| crystal | symmetry | method | bulk modulus B [GPa] |
|---|---|---|---|
| MgPb | R-3m | DFT (PBE) | 37 |